First-principles data

compound & space group & theory & result & lab value \\
\hline
MnGeO$_{3}$ perovskite & - & r2SCAN+U & largest atomic moment 4.20 μB; magnetisation 0.00 T; lead of parallel spins over the best other order -17 meV per magnetic atom & MnGeO3 (orthopyroxene (enstatite type), Pbca): ordered moment 4.27 μB (for Mn, 4.2 K, first Mn sublattice, neutron diffraction) \\
AgAsSe$_{2}$ & R3m & HSE06 & theoretical least direct gap 1.23 eV & AgAsSe2 (rocksalt (B1), Fm-3m): band gap 0.9 eV \\
copper scandium oxide CuSc$_{2}$O$_{4}$ & I4/mmm & r2SCAN+rVV10 & formation energy -2.54 eV/atom & - \\
magnesium beryllium oxide MgBe$_{2}$O$_{3}$ & Pbcn & r2SCAN & magnetic moment 0.00 μB/atom & - \\